AuGa2 (Fm-3m); PBEsol (remark: without LO-TO splitting); top zone-centre optical mode 150 cm-1
tetragonal TiNb2CN2 (I4/mmm); PBEsol; lowest zone-center optical phonon frequency (negative if imaginary) 135.5 cm-1
trigonal SrMg2As2 (P-3m1); PBEsol; theoretical density 3.859 g/cm^3; average nearest-neighbor distance ⟨dNN⟩ 2.770 Å; lattice constant a 4.400 Å; unit-cell parameter c 7.343 Å; mean distance between the strontium site and the 6 closest atoms 3.174 Å
cubic Ca3PCl3 (Pm-3m), -1.5% (001) biaxial strain; PBEsol; total energy per atom referenced to zero strain 4.649 meV/atom; avg. in-plane stress (+ = tension) -1.881 GPa
cubic strontium fluoride (Fm-3m), -3.6% equibiaxial strain in (001), other strain components zero; HSE06@PBE; computed lowest direct band-gap energy E_dir 9.531 eV
trigonal HfMoN (P3m1); r2SCAN; E_f -0.8 eV/atom
C15 TaV2 (Fd-3m), at p = 4 GPa; PBEsol; electrical resistivity at 300 K 80 micro-ohm cm
AlAs (F-43m), on the lattice of AlP; HSE06@PBE; computed band gap Eg 1.9 eV; vs experiment: unstrained AlAs (F-43m): band gap = 2.23 eV